Task: estimate the r²SCAN result for LaGaGe (space group Cc, no. 9).
Answer: colour CIELAB (L*) 73, colour CIELAB (a*) 3, colour CIELAB (b*) -1 and colour CIELAB (C*) 3

Q: What does r²SCAN+rVV10 give for AuBi$_{2}$Sb$_{2}$ (space group C2/m, no. 12)?
A: The colour CIELAB (L*) is 96, the colour CIELAB (a*) is 0.00, the colour CIELAB (b*) is 1 and the colour CIELAB (C*) is 1.

Task: estimate the r²SCAN result for YCu$_{6}$O$_{8}$ (space group Fm-3m, no. 225).
Answer: colour CIELAB (L*) 52, colour CIELAB (a*) 5, colour CIELAB (b*) 2 and colour CIELAB (C*) 5

Task: estimate the r²SCAN result for Ta4AuAlC2 (space group P-6m2).
Answer: colour CIELAB (L*) 77, colour CIELAB (a*) 2, colour CIELAB (b*) 9 and colour CIELAB (C*) 9

Task: estimate the r²SCAN result for La$_{3}$YGe$_{2}$C (space group Immm, no. 71).
Answer: colour CIELAB (L*) 70, colour CIELAB (a*) 1, colour CIELAB (b*) 0.00 and colour CIELAB (C*) 1

Task: estimate the r²SCAN result for Ca$_{3}$Ag$_{7}$Ga$_{4}$ (space group C2/m, no. 12).
Answer: colour CIELAB (L*) 86, colour CIELAB (a*) 1, colour CIELAB (b*) 4 and colour CIELAB (C*) 4

Task: estimate the r²SCAN result for ScPdAl$_{2}$ (space group Cmcm, no. 63).
Answer: colour CIELAB (L*) 78, colour CIELAB (a*) 1, colour CIELAB (b*) 5 and colour CIELAB (C*) 5

Task: estimate the r²SCAN result for Cu$_{12}$Al$_{3}$Ge (space group P4/mmm, no. 123).
Answer: colour CIELAB (L*) 82, colour CIELAB (a*) 13, colour CIELAB (b*) 11 and colour CIELAB (C*) 17

Q: What does r²SCAN give for AgGaAl$_{6}$ (space group P4/mmm, no. 123)?
A: The colour CIELAB (L*) is 96, the colour CIELAB (a*) is 0.00, the colour CIELAB (b*) is 0.00 and the colour CIELAB (C*) is 0.00.

Q: What does r²SCAN give for ScNbRu$_{2}$ (space group P4/mmm, no. 123)?
A: The colour CIELAB (L*) is 81, the colour CIELAB (a*) is 0.00, the colour CIELAB (b*) is 1 and the colour CIELAB (C*) is 1.

Q: What does r²SCAN+rVV10 give for Nb2NiSe6 (space group C2/m)?
A: The colour CIELAB (L*) is 68, the colour CIELAB (a*) is -1, the colour CIELAB (b*) is 5 and the colour CIELAB (C*) is 5.

Task: estimate the r²SCAN result for ScAg$_{2}$Zn (space group I-4m2, no. 119).
Answer: colour CIELAB (L*) 78, colour CIELAB (a*) 2, colour CIELAB (b*) 11 and colour CIELAB (C*) 11

Q: What does r²SCAN give for Sc$_{2}$Si (space group P-62m, no. 189)?
A: The colour CIELAB (L*) is 75, the colour CIELAB (a*) is -2, the colour CIELAB (b*) is 2 and the colour CIELAB (C*) is 2.

Task: estimate the r²SCAN result for Sc$_{6}$AlAs$_{2}$ (space group P-62m, no. 189).
Answer: colour CIELAB (L*) 73, colour CIELAB (a*) 4, colour CIELAB (b*) 11 and colour CIELAB (C*) 12

Q: What does r²SCAN give for Rh$_{2}$SiSb (space group Pmc2$_{1}$, no. 26)?
A: The colour CIELAB (L*) is 76, the colour CIELAB (a*) is -3, the colour CIELAB (b*) is 1 and the colour CIELAB (C*) is 4.

Task: estimate the r²SCAN result for Mg$_{2}$Au$_{6}$ZnAl (space group P-1, no. 2).
Answer: colour CIELAB (L*) 88, colour CIELAB (a*) 0.00, colour CIELAB (b*) 5 and colour CIELAB (C*) 5